CdCu₂Cl₄ [P-42m, tetragonal] / r2SCAN+D3(BJ) / lowest optical phonon at the zone centre (negative if imaginary): 34.51 cm⁻¹
CdCa₂O₃ [P-3m1, trigonal], lattice fixed to that of Ca₂MgO₃ / DFT (r2SCAN) / lowest optical phonon at the zone centre (negative if imaginary): 134.4 cm⁻¹ / mean electronic relative permittivity: 3.962 / long-wavelength refractive index (mean over directions): 1.990 / birefringence (extraordinary less ordinary index): -0.017
chalcopyrite zinc germanium nitride / hybrid DFT (HSE06) / lowest optical phonon at the zone centre (negative if imaginary): 175.4 cm⁻¹
Rh3ZnGa2 [P4/mmm] / DFT-PBEsol / lowest optical phonon at the zone centre (negative if imaginary): 92.60 cm⁻¹